Calculated properties

thermal ALD of molybdenum films on Mo(111) from MoCl4, with B2H6 as the second reactant, doses: 10 Pa for 2 s then 100 Pa for 10 s, with 5 s purges by a mean-field microkinetic model on optB88-vdW//rev-vdW-DF2 (worse than guessing on published processes) (remark: this model missed its lab check; saturation is unsure, as dense layers rebuild the surface) → lowest temperature of the ALD window (scanned from 50 to 400 °C) 325 °C, highest temperature of the ALD window (scanned from 50 to 400 °C) 400 °C
thermal (non-plasma) ALD of MoSi2 on the Mo/Si-terminated tetragonal MoSi2(110) surface, MoCl4 first, then SiH2I2, doses: 10 Pa for 2 s then 100 Pa for 10 s, with 5 s purges by a mean-field microkinetic model on r²SCAN+rVV10//rev-vdW-DF2 (worse than guessing on published processes) (remark: this model missed its lab check; some by-products' volatility is assumed; a dose's limit may be the assumed depth at some temperatures) → lowest temperature of the ALD window (scanned from 50 to 400 °C) 275 °C
thermal ALD of rhodium on the (211) surface of Rh from (methylcyclopentadienyl)(1,3-cyclohexadiene)rhodium and then HCOOH, doses: 10 Pa for 2 s then 100 Pa for 10 s, with 5 s purges, chd: 1,3-cyclohexadiene by a mean-field microkinetic model on rev-vdW-DF2 (worse than guessing on published processes) (remark: this model missed its lab check; every site acts as a step edge in the model; the precursor already loosens a ligand as it lands; the model has no sink for the precursor's carbon, so any that stays limits growth; rests on which adsorbates are assumed to crowd each other; the precursor may go on decomposing, so the real window may end far lower; the film may be impure; by-products leave only because the model's crowding weakens their binding; near this end, growth that counts as self-limited may still rise with the dose) → lowest temperature of the ALD window (scanned from 50 to 400 °C) 325 °C
thermal ALD of Ir on Ir(100) from Ir(acac)3, then H2O, doses: 10 Pa for 2 s then 100 Pa for 10 s, with 5 s purges, acac: acetylacetonate by a mean-field microkinetic model on r²SCAN+rVV10//rev-vdW-DF2 (worse than guessing on published processes) (remark: this model missed its lab check; the model has no sink for the precursor's carbon, so any that stays limits growth; saturation is unsure, as dense layers rebuild the surface) → lowest temperature of the ALD window (scanned from 50 to 400 °C) 150 °C
thermal ALD of Cu on Cu(111) from Cu(P(CH3)3)Cp, then O2, then NH3, doses: 10 Pa for 2 s then 100 Pa for 10 s then 100 Pa for 10 s, with 5 s purges by a mean-field microkinetic model on optB88-vdW//rev-vdW-DF2 (worse than guessing on published processes) (remark: this model missed its lab check; the precursor already loosens a ligand as it lands; the model has no sink for the precursor's carbon, so any that stays limits growth; saturation is unsure, as dense layers rebuild the surface) → lowest temperature of the ALD window (scanned from 50 to 400 °C) 350 °C
thermal ALD of Ni on Ni(111) from NiCl2, then NH3, then H2, doses: 10 Pa for 2 s then 100 Pa for 10 s then 100 Pa for 10 s, with 5 s purges by a mean-field microkinetic model on optB88-vdW//rev-vdW-DF2 (worse than guessing on published processes) (remark: this model missed its lab check; depends on steps whose barriers are unknown; growth may be false or begin too cold, as the functionals may put it too far downhill) → lowest temperature of the ALD window (scanned from 50 to 400 °C) 125 °C, highest temperature of the ALD window (scanned from 50 to 400 °C) 400 °C